Calculated properties

rev-vdW-DF2 predicts that the elementary step *Nb(N(CH3)2)4 → *Nb(N(CH3)2)3 + *N(CH3)2 over the Si-terminated NbSi2 (10-12) facet (remark: this method missed its lab check) has an activation barrier from the adsorbed reactant of 0.31 eV.
HSE06-D3//r2SCAN+rVV10 predicts that HCl adsorbed on zinc-blende ZnS(110), with one H2S for each top Zn, a third of them split into SH and H (coverage 0.82 per nm², reacted: split into Cl (on Zn) and H (on S), 1 Cl-H bond opened) (remark: not checked against measurements; the surface is metastable, as it has a lower form; other products may be lower) has a reactive adsorption energy from the gas (negative if exothermic) of -0.53 eV.
RPBE//rev-vdW-DF2 predicts that the reaction Al(N(CH3)2)3I* → Al(N(CH3)2)2I* + N(CH3)2* on Al-terminated θ-CuAl2(001) (remark: DFT didn't follow the whole path) has an activation barrier from the adsorbed reactant of 0.52 eV.
r2SCAN + T-matrix and Boltzmann transport gives aluminum incorporated on the silicon sublattice (Al(Si)) in zinc-blende GeSi (ordered host, 1×10²⁰ defects per cm³ in charge state -1, excluding free-carrier scattering) (remark: this method missed its lab check on dopants that give free carriers; the change in the bonds probably reaches beyond the atoms calculated; the real, disordered material conducts heat much less well) a mean phonon-defect scattering rate (0.5 THz) of 0.0026 ns⁻¹, a mean phonon-defect scattering rate (1 THz) of 0.044 ns⁻¹, a mean phonon-defect scattering rate (1.5 THz) of 0.26 ns⁻¹, a mean phonon-defect scattering rate (2 THz) of 1.3 ns⁻¹, a mean phonon-defect scattering rate (3 THz) of 28 ns⁻¹ and a mean phonon-defect scattering rate (4 THz) of 19 ns⁻¹.
r2SCAN on r2SCAN+rVV10 geometries gives a surface N atom (bonded to 3 Si; 2.8 Å below the surface's top heavy atom; one of 12 alike) of β-Si3N4(0001) with 6.0 OH and 6.0 NH per nm² (remark: the surface is metastable, as it has a lower form) a Bader charge of N (ground state) of -2.32 e, a Bader charge of N (with the core hole, counting its charge) of -1.72 e and a range of the initial-state N 1s shifts over the like atoms (highest less lowest) of 0.10 eV.
PBEsol predicts that tantalum incorporated on the carbon sublattice (Ta(C)) in 3C-SiC (F-43m, #216) (+3 charge state, Ta relaxes to an interstitial-like position next to the vacated site) has a distance from Ta to C (the 3 nearest C among the neighbors of Ta and of its starting site) of 2.11 Å, a stretching force constant between Ta and C (the 3 nearest C among the neighbors of Ta and of its starting site) of 11.8 eV/Å², a distance from Ta to Si (the 3 nearest Si among the neighbors of Ta and of its starting site) of 2.34 Å, a stretching force constant between Ta and Si (the 3 nearest Si among the neighbors of Ta and of its starting site) of 17.6 eV/Å², a distance from Ta to Si (the 4th nearest Si among the neighbors of Ta and of its starting site) of 3.14 Å and a stretching force constant between Ta and Si (the 4th nearest Si among the neighbors of Ta and of its starting site) of -0.1 eV/Å².
r2SCAN gives copper interstitial in amorphous Sc2O3 (total charge +2, EF halfway between the band edges, sample mean over cells with the metal at each cell's lowest-energy site) (remark: not checked against measurements; a learned potential made the glass) a solution energy (against bulk Cu) of 1.51 eV and a solution energy (against a free Cu atom) of -2.39 eV.
r2SCAN+rVV10 predicts that a 180° domain wall on the (100) plane of Pca2_1 ZrO2 (with the tetragonal pattern reversed and the polar layers in register, strained across the polar axis by 0% along a and -3% along b) has a mean bond length of Zr (inside a domain) of 2.149 Å, a mean bond length of Zr (at the wall) of 2.161 Å and a mean bond length of Zr (at the moving wall's transition state) of 2.167 Å.
CCSD(T)//ωB97X-D3(BJ) predicts that the gas-phase dissociative ionization e⁻ + GeMe3F → GeMe3 + F⁺ + 2 e⁻ (remark: not checked against measurements) has a thermochemical threshold energy at 0 K of 23.16 eV.
r2SCAN predicts that interstitial boron (B(i)) diffusion in zircon-type ZrSiO4 (path: the lowest for long-range travel along one line, charge +3) (remark: not checked against measurements) has a lowest principal value of the saddle's elastic dipole less the ground state's orientation average (positive if it expands the crystal) of -6.2 eV, a middle principal value of the saddle's elastic dipole less the ground state's orientation average (positive if it expands the crystal) of 4.7 eV and a highest principal value of the saddle's elastic dipole less the ground state's orientation average (positive if it expands the crystal) of 7.9 eV.
r2SCAN+rVV10//rev-vdW-DF2 predicts that CF3C(O)2CC(CF3)O(a) → CF3C(O)CC(CF3)O(a) + O(a) on the Rh(211) facet (remark: not checked against measurements; the slab's lower magnetic state isn't used) has a reaction energy (each species adsorbed separately) of -0.63 eV.
scalar-relativistic LDA predicts that the zirconium–bismuth neutral-atom pair in isolation (pair energy minus the sum of the isolated-atom energies, lowest state found) (remark: not checked against measurements) has an interaction energy (0.8 Å apart) of 749.2 eV, an interaction energy (0.9 Å apart) of 462.1 eV and an interaction energy (1 Å apart) of 294.8 eV.
RPBE predicts that Mn at the (11-22)[1-100] symmetric tilt grain boundary of hcp Ru (areal solute density 1/0.95 nm⁻²) (remark: the same calculation in r2SCAN missed its lab check) has a segregation energy from a substitutional site in bulk Ru (negative if bound) (most stable site) of -0.08 eV.
r2SCAN+rVV10 predicts that the etch step *AlBr + *Br → AlBr2(g) (the Al is an adatom, and takes Br from the terrace) on RuAl(110) with 4.0 Br per nm² on its terrace (surface unit cell of 1.00 nm²) (remark: not checked against measurements; other bonds change too; r2SCAN+rVV10's magnetism here may be an artefact; the open-shell product is less sure; the saddle may be that of another motion) has an overall barrier (largest rise from any state to a later one, desorption included) of 4.39 eV.
r2SCAN with spin–orbit coupling + Boltzmann transport with a constant relaxation time gives TlMo6Se8 (R-3) (r2SCAN structure) (remark: the same calculation in r2SCAN missed its lab check on Hall coefficients for a constant mean free path; a component's sign depends on the scattering that is assumed) an ordinary weak-field Hall coefficient at 295 K (negative if electron-like) (field along a) of 17.7 ×10⁻¹⁰ m³/C, an ordinary weak-field Hall coefficient at 295 K (negative if electron-like) (field along c) of 12.2 ×10⁻¹⁰ m³/C and an ordinary weak-field Hall coefficient at 295 K (negative if electron-like) (averaged over directions) of 15.9 ×10⁻¹⁰ m³/C.
ωB97M-V//ωB97X-D3(BJ) predicts that gaseous c-C4F8O (name: octafluorotetrahydrofuran) has a C 2p share of the extra electron's orbital in the much stretched anion of 48 %, a F 2p share of the extra electron's orbital in the much stretched anion of 39 %, a share of the extra electron's orbital in the much stretched anion that lies outside the free atoms' occupied shells of 6 % and a root-mean-square radius of the extra electron's orbital in the much stretched anion of 1.6 Å.